Calculated properties

PBEsol run on SrCaF2 (R-3m) finished: bulk modulus B = 45 GPa
LDA run on Ca4P2O (I4/mmm) finished: volume = 20 A^3/atom
SevenNet-l3i5 (machine-learned potential) run on LuBiO4 (C2/c) finished: G_Hill = 50.53 GPa, Young's modulus E in the Hill approximation = 132.1 GPa, Poisson's ratio from the Hill-averaged bulk and shear moduli = 0.307, longitudinal sound speed in the polycrystalline material = 4.364 km/s, polycrystalline shear wave velocity = 2.304 km/s, elastic-constant Debye temperature TD = 325.9 K
vdW-DF-cx run on Cu2Te2S (C2/m), -3% isotropic strain within the (001) plane finished: N(E) within ~0.2 eV of EF = 0.552 states/eV per atom, strain energy per atom = 2.518 meV atom⁻¹, mean in-plane stress σ∥ (positive = tensile) = -0.273 GPa